Task: estimate the RPBE//rev-vdW-DF2 result for the reaction TaI5* → TaI4* + I* on Al-terminated Al3Ta(110) precovered with 7.2 CH3 per nm² (in-plane cell area 1.4 nm²) (remark: the layer has a lower arrangement that the search missed; the layer rearranges into a higher form than its reference, and a lower one may exist; only an estimate, as no saddle converged; it binds differently on the clean surface).
Answer: energy of the transition state less that on the clean surface, both relative to the gas 1.86 eV

Q: What does DFT (r2SCAN) give for an In atom (bonded to 6 O; 3.05 Å from the defect) at an O vacancy with one H 3.6 Å away (charge -1; as H on metal; the missing O was bonded to 3 In and 1 Ga; the metals nearest to the vacant site are Zn at 1.5 Å, Ga at 1.6 Å, In at 2.5 Å, Zn at 2.8 Å and Zn at 3.5 Å) in amorphous 3:1:2 indium-gallium-zinc oxide (remark: such values missed their lab check, which had only other elements; a learned potential made the glass; it may ionize in a larger cell; metals trap two of the electrons, and in HSE06 such forms are almost never as stable as charge +1)?
A: The quadrupole coupling C_Q of ¹¹⁵In is 262 MHz and the field-gradient asymmetry η is 0.65.

Q: What does DFT-PBEsol give for layered hexagonal (held flat) Al0.75Sc0.25N with O on 6.25% of the anion sites and compensating vacancies on 2.08% of the cation sites (clamped to the wurtzite phase's (0001) plane at +2% biaxial strain, one quasi-random Al35Sc12N45O3 cell) (remark: not checked against measurements)?
A: The energy relative to the wurtzite film is 125.7 meV per formula unit.

Task: estimate the DFT (r2SCAN) result for a Ga atom (bonded to 4 O; 3.38 Å from the defect) at an O vacancy with one H 2.5 Å away (charge +1; as H on metal; the missing O was bonded to 3 Ga; the metals nearest to the vacant site are Ga at 1.8 Å, Ga at 2.2 Å, Ga at 2.3 Å, Zn at 2.8 Å and Ga at 3.1 Å) in amorphous 1:4:1 indium-gallium-zinc oxide (remark: not checked against measurements; a learned potential made the glass; without the cell's charged background, about 0.2 eV higher per unit of positive charge; with the core hole its sign may differ).
Answer: initial-state Ga 1s binding-energy shift (relative to its element's mean in the defect-free film) -0.13 eV and initial-state Ga 1s binding-energy shift (relative to the same atom without the defect) 0.28 eV

Q: What does r2SCAN ΔSCF on r2SCAN+rVV10 geometries give for a C atom (bonded to 3 H and N; one of 8 alike) of intact adsorbed Hf(NMe2)4 on amorphous Si3N4 surface with F and NH densities of 4.3 and 4.3 nm⁻², respectively (coverage 0.86 × 10¹⁴ cm⁻²) (remark: not checked against measurements; one small patch, and a learned potential made the glass; the surface is metastable, as it has a lower form)?
A: The core-level C 1s binding-energy shift (relative to C bonded to 3 H and N in gaseous Hf(NMe2)4, a mean over 8 such atoms) is -0.11 eV, the initial-state part of the C 1s shift (relative to C bonded to 3 H and N in gaseous Hf(NMe2)4, a mean over 8 such atoms) is 0.70 eV and the final-state (screening) part of the C 1s shift (relative to C bonded to 3 H and N in gaseous Hf(NMe2)4, a mean over 8 such atoms) is -0.81 eV.

Task: estimate the rev-vdW-DF2//r2SCAN+rVV10 result for the etch step *AlCl2 + HCl(g) → *AlCl2-Cl + H (on 1 O) (HCl splitting its H-Cl bond; once the site has reacted with 2 HCl) on unterminated a-Al2O3 slab (at a site with one Al that starts bonded to O at 1.84, O at 1.87, O at 1.90, Cl at 2.12 and Cl at 2.39 Å, 1.11 nm² cell) (remark: not checked against measurements; a barrierless path may exist; a higher saddle may lie on the way; a lower path may exist; one patch of a glass that a learned potential made).
Answer: activation barrier (from the adsorbed state) 0.63 eV, transition-state energy (relative to the separated reactants) -0.14 eV and reverse barrier 0.81 eV

Task: estimate the hybrid DFT (HSE06) result for a C dangling bond (backed by three C, a C on a Si site of the top layer) with added O near the interface of SiO2 on the polar faces of 4H-SiC (model 4) (1.1 Å from the SiO2/4H-SiC(0001) Si-face interface (interface 1), on the 4H-SiC side) (remark: one site in one model; a lower structure may be missing; the passivant also bonds to other atoms; the defect moves or rebonds away from this site; this method missed its lab check).
Answer: transition level above valence band of 4H-SiC (+1/0) 1.15 eV

Q: What does RPBE//r2SCAN+rVV10 give for the reaction Hf(tfac)* + 3 F* → Hf vacancy + HfF3(tfac)(g) (tfac = trifluoroacetylacetonate) at a top Hf atom (originally bonded to 6 F; already out on the surface, 6.3 Å from its lattice site) on fluorinated (-111) surface of monoclinic HfO2 with 18.3 F atoms per nm² (with surface reconstruction, 1.31 nm² surface cell) (remark: not checked against measurements; the surface has many rebuilt forms, and lower ones may exist; the surface is metastable, as it has a lower form)?
A: The desorption energy of the etch product is 0.52 eV.

Q: What does DFT (r2SCAN) give for an O atom (bonded to 2 In and 2 Zn; 3.36 Å from the defect) at an O vacancy (charge +2; the missing O was bonded to 3 In and 1 Zn; nearest metals In at 2.2 Å, Zn at 2.4 Å, In at 2.4 Å, In at 2.5 Å and Zn at 2.8 Å) in amorphous In-Ga-Zn oxide (In:Ga:Zn = 2:1:3) (remark: such values missed their lab check; a learned potential made the glass)?
A: The quadrupole coupling C_Q of ¹⁷O is -2.09 MHz and the field-gradient asymmetry η is 0.31.

Task: estimate the harmonic transition-state theory on r2SCAN+rVV10//rev-vdW-DF2 result for the reaction Al(acac)* → Al* + acac* on Al/Cu-terminated η2-CuAl(001) (axes b < c < a) (acac: acetylacetonate) (remark: the same calculation in rev-vdW-DF2 missed its lab check on barriers; DFT didn't follow the whole path).
Answer: log10 of the forward rate constant in s⁻¹ (200 °C) 0.1, log10 of the forward rate constant in s⁻¹ (300 °C) 2.6, log10 of the forward rate constant in s⁻¹ (400 °C) 4.4 and log10 of the backward rate constant in s⁻¹ (300 °C, per site at unit coverages) 5.5

Q: What does hybrid DFT (HSE06) give for the N-Mg pair (N_{C}–Mg_{Si}) in 4H-SiC (space group P63mc) (4H polytype, charge 0, spin 1/2, on the hexagonal site of C and the quasi-cubic site of Si, about C1 symmetry, nucleus: Si with 4 C at 1.85 to 1.89 Å, 1.85 Å from the atom with the most spin) (remark: the isotropic part lacks core polarization)?
A: The principal ²⁹Si hyperfine value (smallest in size) is 28.9 MHz, the principal ²⁹Si hyperfine value (middle in size) is 29.1 MHz and the principal ²⁹Si hyperfine value (largest in size) is 30.3 MHz.

Task: estimate the DFT-PBEsol result for Lu-doped antipolar orthorhombic Pbca HfO2 with 6.25% Lu on the cation sites and 1.56% charge-compensating O vacancies on the O sites (on a (001) polar-phase template at -2% epitaxial strain, in its own energetically favored orientation, one Hf30Lu2O63 quasirandom configuration) (remark: not checked against measurements).
Answer: shortest edge of the pseudocubic cell 4.928 Å, middle edge of the pseudocubic cell 5.131 Å and longest edge of the pseudocubic cell 5.237 Å

Task: estimate the DFT (r2SCAN) result for V_As near the interface of coherently strained Al0.25Ga0.75As on GaAs(001) (d_int = 2.1 Å in Al0.25Ga0.75As (interface #1), 1NN shell: 1 Al, 3 Ga) (remark: one site in one model; a metastable level in HSE06; not converged with the cell's size; the same calculation in HSE06 missed its lab check).
Answer: transition level above valence band of GaAs (0/-1) 0.41 eV, transition level above valence band of GaAs (-1/-2) 0.85 eV and transition level above valence band of GaAs (-2/-3) 0.82 eV

Q: What does rev-vdW-DF2 give for atomic H adsorbed on Rh(111) precovered with 2.5 (MeCp) per nm² (1.57 nm² cell) (remark: this method missed its lab check on clean surfaces; the clean surface's cell may differ in width)?
A: The change in adsorption energy from the clean surface (positive if weaker) is 0.11 eV.

Task: estimate the B2GP-PLYP-D3(BJ)//ωB97X-D3(BJ) result for dissociative electron attachment to gas-phase SbCl2(NiPr2) yielding Cl⁻ and SbCl(NiPr2) (remark: not checked against measurements).
Answer: thermochemical threshold energy at 0 K -0.01 eV

Task: estimate the DFT (r2SCAN) result for the Mn-Mn pair (Mn on Al's site) in RuAl (space group Pm-3m) (CsCl type structure, 108-site supercell, 4.23 Å apart, on lattice sites 4.22 Å apart, sharing 2 host neighbours, antiparallel moments).
Answer: magnetic moment of Mn 3.10 μB

Q: What does LAK with a full core hole on r2SCAN geometries give for an O atom (neighbours Ga at 1.84 Å (which has 4 O), Ga at 1.89 Å (4 O), In at 2.20 Å (5 O); 2.44 Å from the defect) at an O vacancy (charge +2; the missing O was bonded to 3 Ga; nearest metals Ga at 2.1 Å, Ga at 2.6 Å, Ga at 2.7 Å, Ga at 3.1 Å and Ga at 3.4 Å) in amorphous In-Ga oxide (In:Ga = 1:5) (remark: such values missed their lab check; a learned potential made the glass; includes a lasting rearrangement of the glass)?
A: The shift of the onset of the O K-edge absorption (relative to the same atom without the defect) is 0.43 eV and the shift of the centroid of the O K-edge absorption (relative to the same atom without the defect) is -0.45 eV.

Task: estimate the RPBE result for Au solute at the fcc Cu Σ5 (001) twist grain boundary (solute coverage of one atom per 0.64 nm²) (remark: the same calculation in r2SCAN missed its lab check).
Answer: segregation energy from a substitutional site in bulk Cu (negative if bound) (most stable site) -0.42 eV

Q: What does r2SCAN on r2SCAN+rVV10 geometries give for a Cl atom (bonded to B; accepting an H bond from N; one of 2 alike) of intact adsorbed BCl3 on (10-10)-oriented AlN whose outermost Al atoms each carry one NH2 and whose outermost N atoms each carry one H (coverage 1.08 × 10¹⁴ cm⁻²)?
A: The Bader charge of Cl (ground state) is -0.72 e, the Bader charge of Cl (with the core hole, counting its charge) is 0.01 e and the adsorbate's gain of Bader electrons with the core hole (which overstates the charge transfer) is 0.14.

Task: estimate the HSE06 on r2SCAN geometries result for In2O3 (Ia-3) with Br on 4.17% of the O sites (1.9×10²¹ cm⁻³) (periodic array of neutral dopants, at the undoped r2SCAN lattice, no spin-orbit coupling) (remark: this method missed its lab check).
Answer: calculated change in the band gap on doping (between the host-like band edges) -0.142 eV

Q: What does DFT (LDA) give for rutile TiO2 with 2 Ti replaced by Al and 1 oxygen vacancy in a supercell of 8 formula units (most stable configuration found, (110)-oriented film coherently strained on RuO2, Cm symmetry, ideal rutile axes with a ≤ b) (remark: not checked against measurements; the film keeps a shear from its dopants' order)?
A: The lattice constant a is 4.430 Å, the lattice constant b is 4.430 Å and the lattice constant c is 3.078 Å.

Task: estimate the DFT (r2SCAN) result for an added Ge atom in a-AlN (net charge 0, mean of per-cell minimum-energy sites) (remark: not checked against measurements; a learned potential made the glass).
Answer: solution energy (against bulk Ge) 2.24 eV and solution energy (against a free Ge atom) -1.63 eV

Q: What does hybrid DFT (HSE06) give for an In substitutional on Sn (In_{Sn}) in rutile SnO2 (space group P42/mnm) (charge 0, spin 1/2, about Cs symmetry, nucleus: Sn with 6 O at 2.04 to 2.08 Å, 4.89 Å from the atom with the most spin, mean of 2 alike) (remark: the isotropic part lacks core polarization)?
A: The principal ¹¹⁹Sn hyperfine value (smallest in size) is 11.6 MHz, the principal ¹¹⁹Sn hyperfine value (middle in size) is 13.5 MHz and the principal ¹¹⁹Sn hyperfine value (largest in size) is 13.6 MHz.

Task: estimate the HISS result for a regular Si-Si bond with added 2 H near the interface of SiO2 on relaxed Si0.25Ge0.75(001) (d_int = 0.7 Å (in Si0.25Ge0.75, from interface #2)) (remark: one site in one model; not checked against measurements).
Answer: binding energy (positive if bound) relative to 2 free H atoms (charge 0 before and after) 4.75 eV, binding energy (positive if bound) relative to 2 free H atoms (Fermi level at the VBM of Si0.25Ge0.75) 4.75 eV, binding energy (positive if bound) relative to 2 free H atoms (Fermi level at mid-gap of Si0.25Ge0.75) 4.75 eV and binding energy (positive if bound) relative to 2 free H atoms (Fermi level at the CBM of Si0.25Ge0.75) 4.75 eV